Computed values

Crystal & Space group & Theory & Wavelength (dip in reflectance) [nm] & Reflectance (dip in reflectance) [%] \\
\hline
RhMoTa$_{2}$ & P4/mmm, No. 123 & r2SCAN meta-GGA & 630 & 58 \\